r2SCAN molecular dynamics predicts that the recoil ejection of Hf from the surface of reconstructed clean monoclinic HfO2(001) after O → 2 Br replacement at a density of 0.9 per nm² (kick along the outward normal to the Hf atom, which has 5 Hf-O and 1 Hf-Br bonds to the surface and lies 1.92 Å below the highest atom, 1.06 nm² cell at 0 K, one trajectory after a recoil of 14.96 eV, the departing fragment being the kicked atoms with any ligands that hung on them, less any that have broken away) (remark: may be off, as the trajectory didn't conserve energy well) has a fragment rise at 132.54 fs of 3.51 angstrom, a fragment rise at 175.61 fs of 4.01 angstrom, a fragment rise at 230.59 fs of 4.51 angstrom, a fragment rise at 283.27 fs of 5.02 angstrom and a fragment rise at 346.27 fs of 5.51 angstrom. r2SCAN molecular dynamics gives the recoil ejection of InF from the surface of amorphous InGaZnO4 slab, bare before 3.4 HF per nm² were added (one trajectory at 0 K in a 1.16 nm² cell, InF recoiling as a unit along the outward normal with 13.99 eV, with 4 In-O bonds to the surface and In 1.92 Å under the highest atom, departing fragment: kicked atoms with clinging ligands, less any broken away) (remark: a learned potential made the glass) a fragment rise at 119.8 fs of 3.51 angstrom, a fragment rise at 157.3 fs of 4.00 angstrom and a fragment rise at 196.3 fs of 4.51 angstrom.